DFT results

Task: estimate the B3LYP-D4/C-PCM result for the first transition state in the aqueous cleavage of the Si-Si bond of SiH(NH2)2-SiH3 (a cluster model of silicon-rich nitride) by water (3 further explicit waters, in pure water, associative path; at this point: Si-O forms and 2 H transfers).
Answer: Si-Si distance (bond to the leaving group) 2.337 Å, magnitude of the imaginary frequency 882 cm-1, Si-O distance (forming bond) 3.026 Å and angle between the forming bond and the bond to the leaving group 66 degrees

Q: What does PBEsol on HSE06 geometries give for Au on Ga's site in wurtzite GaN [P63mc] (charge -1, spin 1/2, about C3v symmetry, nucleus: Ga with 4 N at 1.95 to 1.96 Å, 5.19 Å from the atom with the most spin) (remark: the isotropic part lacks core polarization)?
A: The isotropic ⁶⁹Ga hyperfine coupling a is -5.69 MHz and the axial ⁶⁹Ga hyperfine coupling b (A∥ = a + 2b) is 0.34 MHz.